Formula	Case	Theory	Result
(101) face of low cristobalite (SiO₂) bearing 4.9 F atoms per nm²	etch step (*O)3SiF + COF2(g) → (*O)2SiF2 + *OCOF (COF2 breaking the Si-O back bond), periodic slab with a lateral area of 1.63 nm²	r²SCAN+rVV10	Si-F distance at the transition state (a bond that the reaction forms) 1.83 Å; O-C distance at the transition state (a bond that the reaction forms) 1.71 Å; scissile F–C bond length in the transition structure 1.64 angstrom; scissile Si–O bond length in the transition structure 1.78 angstrom; lower bound on the magnitude of the TS imaginary frequency 299 cm^-1
Si(100)(2×1)-F, one F atop each dimer atom	etch step (*Si)2SiF2 + HF(g) → (*Si)SiF3 + *SiH (HF breaking the Si-Si back bond; once the site has reacted with 1 F2), lateral cell area of 1.18 nm²	r²SCAN+rVV10	Si-F separation at the saddle point (bond formed in the reaction) 1.82 angstrom; Si-H separation at the saddle point (bond formed in the reaction) 1.87 angstrom; r(F-H) at the TS, bond broken 1.10 angstrom; Si-Si interatomic distance at the saddle point, a bond the reaction breaks 2.78 angstrom; minimum possible magnitude of the TS imaginary frequency 662 cm^-1